Computed values

At the r2SCAN+rVV10 level, WF6 adsorbed on GaAs(110), with one OH on each top Ga and one H on each top As (coverage 0.74 per nm², intact) (remark: the surface is metastable, as it has a lower form; at best metastable, as a reacted form is lower in r2SCAN+rVV10) shows a shortest bond length between an W atom of the adsorbate and an O atom of the surface of 2.02 Å, a shortest H···F hydrogen-bond distance (surface O-H donor) of 2.10 Å and a largest change in W-F bond length on adsorption of 0.147 Å.